When the cadmium zinc oxide CdZnO₂ in Pmn2₁ is calculated with PET-OMAD-S (machine-learned potential), the V/N is 13.7 Å3/atom.